{"formula": "V2NiSi2", "sg": "C2/m", "xc": "PET-OMat-S (machine-learned potential)", "bulk modulus [GPa]": 180}
{"formula": "orthorhombic B4PAsSb2", "sg": "Pmm2, No. 25", "xc": "r²SCAN", "lattice constant a [Å]": 3.499, "lattice constant b [Å]": 3.502, "lattice constant c [Å]": 9.958}
{"formula": "tetragonal BaScP", "sg": "P4/nmm, No. 129", "case": "(100) slab, 10.5 Å film", "xc": "TASK", "density of states within about 0.2 eV of the Fermi level [states/eV per atom]": 0.896}
{"formula": "cubic Ba2SnTiO6", "sg": "Fm-3m, No. 225", "case": "Ga_Ti center, 1 in 4", "xc": "PBEsol", "substitution energy [eV]": 6.05}